Computed values

CaPbS$_{2}$ (11$\bar{2}$0) surface (space group R$\bar{3}$m), 8.1 Å thin film / DFT (PBE) (remark: doubtful: it includes the strain energy of another functional's geometry) / γ$_{surf}$: 0.60 J m-2
TiMoN$_{2}$ (10$\bar{1}$0) surface (space group P$\bar{3}$m1), 7.4 Å thin film / DFT (PBEsol) / electronic DOS in a window of about ±0.2 eV centered on the Fermi energy: 0.584 states/eV per atom
ilmenite-type lithium metaarsenate / revPBE+D3(BJ) / calculated E$_{gap}$: 3.67 eV
Si3GeO8 (space group P1), Ga substituting for Si (site 1 of 3), 1 in 6 / BLYP+D3(BJ) / total magnetization of the cell: 1 Bohr magnetons / largest single-site spin moment (m$_{max}$): 0.225 Bohr magnetons
MoP (space group P-6m2), (11-20) surface, 9.7 Å film / DFT (PBE) / electronic DOS in a window of about ±0.2 eV centered on the Fermi energy: 0.911 states/eV per atom
tetragonal diplatinum silicide (100) surface, 9.8 Å thin film / DFT (PBEsol) / E$_{vac}$ − E$_{F}$: 5.30 eV; vs measured: Pt2Si (I4/mmm): work function = 5.6 eV (approximate mid-value of reported values)
CoNiAl$_{2}$ (110) surface (space group P4/mmm), 8.2 Å thin film / DFT (PBEsol) / net spin moment: 0.03 μB/atom
boron nitride (space group Fmm2), 2D sheet, number of layers: 1 / TPSS / IP: 5.79 eV
PtSeTe (space group Cm), Br at the Se position (site 2 of 3), 1 out of 9 / DFT (LDA) / electronic DOS in a window of about ±0.4 eV centered on the Fermi energy: 0.392 states/eV per atom
LISe (space group Pna2$_{1}$), neutral In vacancy, 32-atom simulation cell / HSEsol / calculated largest spacing between adjacent energy levels near the Fermi level: 1.467 eV / calculated ε(lowest unoccupied) − ε(highest occupied): 0.660 eV / total magnetization of the cell: 1 Bohr magnetons / largest single-site spin moment (m$_{max}$): 0.275 Bohr magnetons; vs measured: undoped LiInSe2 (Pna21): band gap = 2.86 eV
TaWSe4 (space group C2/m) / r2SCAN+rVV10 (remark: doubtful) / electronic DOS in a window of about ±0.4 eV centered on the Fermi energy: 0.419 states/eV per atom
GaAl2P2As (space group Imm2), (010) surface, 7.8 Å film / r2SCAN+D3(BJ) / IP: 5.68 eV
Si$_{2}$CGe (100) surface (space group Pmn2$_{1}$), 8.4 Å thin film / DFT (PBE) / γ$_{surf}$: 0.57 J m-2
ReMoO$_{6}$ (space group P4mm) / DFT (PBEsol) / lattice parameter a: 5.329 Å / c: 3.806 Å / density: 5.810 g/cc / average nearest-neighbor distance: 1.838 Å / mean interatomic distance between rhenium and its 5 nearest neighbouring atoms: 1.862 Å
ordered PbS$_{0.2}$Se$_{0.8}$ (110) surface (space group I4/mmm), 12.1 Å thin film / PW91 (remark: doubtful: it includes the strain energy of another functional's geometry) / γ$_{surf}$: 0.17 J m-2
LiBeAs (space group P4/nmm), Ge at the As position, 1 out of 8 / DFT (PBEsol) / lattice parameter a: 3.698 Å / c: 6.273 Å / average of the 4 shortest interatomic distances from the doping site: 2.344 Å / relative change in mean atomic volume: -0.146 %